First-principles data

Within transition-state theory on rev-vdW-DF2//r2SCAN+rVV10, tetrakis(dimethylamido)hafnium adsorbed on a full inhibitor layer of 1-hexyne (bound by BuCCH + OH* → C6H9* + H2O; 5.0 per nm²), less one molecule per cell, on amorphous HfO2 with 6.7 OH per nm² (1.19 nm² cell, gas at 10 Pa) (remark: not checked against measurements; one patch of a glass that a learned potential made; with estimated vibrations) is found to have a lg θ_eq for molecular adsorption at 250 °C, with no reactions considered of -9.4. Within RPBE//r2SCAN+rVV10, the reaction 2 C8H17S* → C16H34S* + S* at a full inhibitor layer of 1-octanethiol (bound by OctSH → C8H17S* + ½ H2; 5.6 per nm²) on clean (100) surface of TiN (1.78 nm² supercell) (remark: r2SCAN+rVV10 missed its lab check on layers' densities and losses; a higher saddle may lie on the way) is found to have an energy barrier to reaction of 1.68 eV. Within transition-state theory on r2SCAN+rVV10, the reaction Ru(EtCp)2 → C14H17Ru* + H* (by C-H scission; Ru(EtCp)2 = bis(ethylcyclopentadienyl)ruthenium) on bare Ru(10-10) (0.92 nm² cell, gas at 10 Pa) (remark: this method missed its lab check on sticking probabilities; assumes that the H is carried off; crowded by its periodic images; its electronic state is in doubt; r2SCAN+rVV10's magnetism here may be an artefact; the adsorbed molecule has a nearly broken bond) is found to have a log10 of the net turnover frequency in s⁻¹ at 150 °C, neglecting competing reactions of 4.2, a log10 of the net turnover frequency in s⁻¹ at 250 °C, neglecting competing reactions of 4.1, a log10 of the net turnover frequency in s⁻¹ at 350 °C, neglecting competing reactions of 4.1 and a log10 of the net turnover frequency in s⁻¹ at 450 °C, neglecting competing reactions of 4.1. The reaction MoCl5 → MoCl5* (between the inhibitors) at a full inhibitor layer of butanethiol (bound by BuSH → C4H9S* + ½ H2; 6.1 per nm²), less one molecule per cell, on clean tungsten (110) surface (1.48 nm² supercell) was studied in r2SCAN+rVV10 (remark: not checked against measurements; the inhibitors move aside, over an unknown barrier; the reference layer relaxed to a lower form; the top may be a constrained point on the way into the layer), where its ΔE_TS (vs. separated reactants) equals -1.63 eV. The reaction O-[C3H9Si]* + Cu(hfac)2 → O-Cu(hfac)* + [C3H9Si]hfac (Cu(hfac)2 = bis(hexafluoroacetylacetonato)copper) at a full inhibitor layer of (dimethylamino)trimethylsilane (bound by SiMe3(NMe2) + H* → SiC3H9* + C2H7N; 0.7 per nm²) on methylated amorphous SiO2 (a model of SiOCH), with 2.8 Si-CH3 and 1.4 OH per nm² (1.45 nm² cell) was studied in r2SCAN+rVV10 (remark: an unconfirmed saddle; one patch of a glass that a learned potential made; the slab may have a lower form), where its min of the two reacting Si-O distances at the TS equals 1.88 angstrom, its longer reacting Si–O bond distance at the saddle point equals 2.22 angstrom, its transition-state Cu···O separation, minimum of 3 reacting pairs equals 1.90 angstrom and its TS Cu–O distance (reacting, longest of 3) equals 2.24 angstrom. Within optB88-vdW//r2SCAN+rVV10, the reaction RuO4 → RuO4* (between the inhibitors) at a full inhibitor layer of thiophene (bound by thiophene → C4H3S* + ½ H2; 4.7 per nm²) on clean copper (111) surface (1.48 nm² supercell) (remark: not checked against measurements; the adsorbed precursor is ionized, so this holds only at about one per cell; the inhibitors move aside, over an unknown barrier; the top may be a constrained point on the way into the layer) is found to have a reaction barrier from the adsorbed state of 0.55 eV. The reaction SiPh(OMe)3 → SiPh(OMe)2* + OMe* (with one of the surface's OH pulled off it and onto the Si, so that the unit has no bond to the surface; SiPh(OMe)3 = trimethoxy(phenyl)silane) on amorphous Al₂O₃ with 7.2×10¹⁴ OH/cm² (surface cell area 2.22 nm², p = 10 Pa) was studied in transition-state theory on HSE06-D3(BJ)//r2SCAN+rVV10 (remark: r2SCAN+rVV10 missed its lab check on sticking probabilities; a higher saddle may lie on the way; a product has no bond to the surface, and might desorb; one patch of a glass that a learned potential made; the product can fall back, so it assumes a further step that takes 1 s; the slab has a lower form; with estimated vibrations), where its log10 of the net turnover frequency in s⁻¹ at 150 °C, neglecting competing reactions equals -5.6, its log10 of the net turnover frequency in s⁻¹ at 250 °C, neglecting competing reactions equals -6.1, its log10 of the net turnover frequency in s⁻¹ at 350 °C, neglecting competing reactions equals -7.8 and its log10 of the net turnover frequency in s⁻¹ at 450 °C, neglecting competing reactions equals -9.0. Triisobutylaluminium adsorbed on a full inhibitor layer of (dimethylamino)trimethylsilane (bound by SiMe3(NMe2) → SiC5H14N* + ½ H2; 2.0 per nm²), less one molecule per cell, on bare Mo(110) (1.54 nm² cell) was studied in transition-state theory on r2SCAN+rVV10 (remark: not checked against measurements; with estimated vibrations), where its Arrhenius activation energy E_a,des for desorption of the intact molecule, T = 250 °C equals 2.34 eV, its base-10 logarithm of the Arrhenius A factor for non-dissociative desorption in s⁻¹ at 250 °C equals 20.6, its lg(k_des/s⁻¹), molecular desorption, T = 150 °C equals -7.3, its lg(k_des/s⁻¹), molecular desorption, T = 250 °C equals -2.0 and its lg(k_des/s⁻¹), molecular desorption, T = 350 °C equals 1.6. H2O adsorbed on a full inhibitor layer of aniline (bound by aniline → C6H6N* + H*; 4.5 per nm²) on bare C54-TiSi₂(001) slab (1.57 nm² supercell) was studied in r2SCAN+rVV10 (remark: the slab has a lower form), where its dipole moment change per cell upon adsorption (positive end outward = positive) equals 0.11 e Å, its work-function shift on adsorption equals -0.13 eV, its shift in the adsorption energy due to zero-point vibrations equals 0.10 eV and its entropy of adsorption in the harmonic approximation at 250 °C and 1 bar equals -149 J/(mol K). The reaction O-H* + Hf(NMe2)4 → O-Hf(NMe2)3* + HNMe2 (Hf(NMe2)4 = tetrakis(dimethylamido)hafnium) at a full inhibitor layer of bis(dimethylamino)dimethylsilane (bound by SiMe2(NMe2)2 + H* → SiC4H12N* + C2H7N; 1.9 per nm²), less one molecule per cell, on disordered RuO2 layer on Ru(0001), with 3.8 OH per nm² (a model of ruthenium's native oxide) (1.57 nm² cell, gas at 10 Pa) was studied in transition-state theory on optB88-vdW//r2SCAN+rVV10 (remark: not checked against measurements; from a constrained structure, not a true saddle; its electronic state is in doubt; one patch of a glass that a learned potential made; the products lie above the transition state; with estimated vibrations), where its log10 of the net turnover frequency in s⁻¹ at 150 °C, neglecting competing reactions equals 4.1, its log10 of the net turnover frequency in s⁻¹ at 250 °C, neglecting competing reactions equals 4.1 and its log10 of the net turnover frequency in s⁻¹ at 350 °C, neglecting competing reactions equals 4.0. The reaction MoO2(acac)2 → C10H13MoO6* + H* (by C-H scission, on the surface's metal atoms; MoO2(acac)2 = bis(acetylacetonato)dioxomolybdenum) on bare cubic TaN(100), distorted (1.54 nm² cell) was studied in optB88-vdW//r2SCAN+rVV10 (remark: r2SCAN+rVV10 missed its lab check on barriers; crowded by its periodic images; its electronic state is in doubt; other bonds change too; the ideal slab's distortion is peculiar to this cell), where its max ΔE‡ from a minimum on the path equals 0.65 eV.